Simulation summary

gas-phase reaction SiCl3CH3 → SiCl2CH3 + Cl
functional: optB88-vdW//PBE0-D3(BJ)
remark: not checked against measurements
ΔH_298K of reaction: 445.0 kJ/mol

isolated P⁰–Hg⁰ atom pair, lowest-energy state found, μ > 0 for Hg(δ+) polarity
functional: scalar-relativistic r2SCAN
electric dipole moment μ(r = 0.25 Å): 0.23 D
electric dipole moment μ(r = 0.3 Å): 1.05 D
electric dipole moment μ(r = 0.35 Å): 2.41 D
electric dipole moment μ(r = 0.4 Å): 3.34 D
electric dipole moment μ(r = 0.45 Å): 3.93 D
electric dipole moment μ(r = 0.5 Å): 4.16 D

initially bare α-Al2O3(0001), after replacing 2.9 O per nm² by 2 F each, 1.37 nm² cell
functional: r2SCAN+rVV10
vacuum potential energy step change from the unmodified surface, relative to the deep-slab potential: 0.90 eV

the gas-phase dissociative ionization e⁻ + BH(OH2) → BH⁺ + H2O + 2 e⁻
functional: r2SCAN-D4//ωB97X-D3(BJ)
remark: not checked against measurements; a structure keeps a stray imaginary mode; the neutral has a lower form
thermochemical reaction threshold ΔE(0 K): 9.89 eV

gallium arsenide, Ti interstitial migration, path: the lowest for long-range travel, charge +2
functional: HSE06 hybrid DFT
remark: the same calculation in r2SCAN missed its lab check
lowest principal value of the migration dipole tensor, P_saddle − ⟨P_ground⟩ with the ground state averaged over its orientations (positive when it dilates the lattice): 2.3 eV
middle principal value of the elastic dipole difference between the transition state and the orientational average of the ground state, positive for expansion: 5.5 eV
largest eigenvalue of ΔPij = Pij(saddle) − ⟨Pij(ground state)⟩ averaged over orientations (positive for lattice expansion): 6.0 eV

a-SiO₂ (4.1 OH/nm²), reaction MoF6 → MoF5* + F* at a full inhibitor layer of bis(dimethylamino)dimethylsilane (bound by SiMe2(NMe2)2 + H* → SiC4H12N* + C2H7N; 2.1 per nm²), less one molecule per cell,, A = 1.45 nm² per cell
functional: r2SCAN+rVV10
remark: not checked against measurements; its electronic state is in doubt; one patch of a glass that a learned potential made; the reference layer relaxed to a lower form; the slab has a lower form
activation barrier relative to the adsorbed state: 1.63 eV

reaction 2 MoOCl3(g) + 4 HI(g) → Mo(s) + MoO2Cl2(g) + 2 I2(g) + 4 HCl(g)
functional: RPBE//rev-vdW-DF2
remark: this method missed its lab check, putting depositions too far uphill
ΔE_rxn (electronic): 0.69 eV
free energy change of the reaction at 200 °C, 1 bar of each gas: 0.58 eV
free energy change of the reaction at 300 °C, 1 bar of each gas: 0.53 eV
free energy change of the reaction at 400 °C, 1 bar of each gas: 0.49 eV

Cu2O(100) with 5.6 bridging OH per nm² (a model of copper's native oxide), bis(ethylcyclopentadienyl)ruthenium adsorbed on a full inhibitor layer of ethanol (bound by EtOH + OH* → C2H5O* + H2O; 5.6 per nm²), less one molecule per cell,, 1.43 nm² cell
functional: HSE06-D3(BJ)//r2SCAN+rVV10
remark: not checked against measurements
E_ads of the molecule (negative = bound): -0.78 eV

rutile tin dioxide (space group P4₂/mnm), Al-for-Sn substitution (Al_Sn), charge state -1, free-carrier scattering neglected, defect concentration 1 × 10²⁰ cm⁻³, T = 300 K, RTA
functional: r2SCAN + T-matrix and Boltzmann transport
remark: this method missed its lab check on dopants that give free carriers; the defect's scattering is probably a little low
phonon frequency at 50% cumulative lattice thermal conductivity: 2.7 THz
cutoff phonon mean free path for 50% accumulation of κ_lat: 84 nm

cleavage of adsorbed OH into coadsorbed H and O on an Ru(0001) surface with a preexisting O coverage of 7.9 nm⁻², in-plane cell area 1.02 nm²
functional: r2SCAN+rVV10//rev-vdW-DF2
remark: not checked against measurements
ΔrE for separately adsorbed species: 0.13 eV

bimolecular gas-phase exchange TiBr₄ + AlI₃ → TiBr₃I + AlBrI₂
functional: CCSD(T)//ωB97X-D3(BJ)
remark: not checked against measurements
298 K reaction enthalpy: -2.0 kJ/mol

vapor-phase elimination of atomic Cl from GeCl₂I to give GeClI
functional: CCSD(T)//ωB97X-D3(BJ)
remark: not checked against measurements
D_0: 2.05 eV

zinc blende AlN with Yb on 25% of the cation sites, stress-free, one quasi-random Al36Yb12N48 cell
functional: r2SCAN+rVV10
cell volume per cation: 23.64 Å^3

the gas-phase dissociation ZnMeF⁺ → ZnMe + F⁺
functional: ωB97M-V//ωB97X-D3(BJ)
remark: not checked against measurements
dissociation energy D_0: 12.27 eV

amorphous InGaZnO4 of low density (4.75 g/cm³), In atom (bonded to 4 O at 2.01 to 2.10 Å), defect-free, quenched sample 2
functional: r2SCAN with semicore states
remark: such values missed their lab check, which had only other elements; a learned potential made the glass
C_Q(¹¹⁵In): -132 MHz

amorphous In-Ga oxide (In:Ga = 2:1), In atom (with a share of the trapped electrons; neighbours O at 2.17, 2.19, 2.22 and 2.29 Å; nearest metal In at 2.97 Å; 3.59 Å from the defect) at interstitial H (charge -1; as a hydroxyl; nearest metals In at 2.4 Å, In at 2.6 Å, In at 2.7 Å, In at 2.8 Å and Ga at 3.1 Å)
functional: r2SCAN meta-GGA
remark: not checked against measurements; a learned potential made the glass; metals trap two of the electrons, and in HSE06 such forms are almost never as stable as charge +1; without the cell's charged background, about 0.2 eV higher per unit of positive charge; with the core hole its sign may differ
In 1s binding energy shift in the initial-state approximation, relative to the In mean in the pristine film: 0.37 eV
ΔEB(In 1s, initial state) with respect to the same site in the defect-free cell: 0.58 eV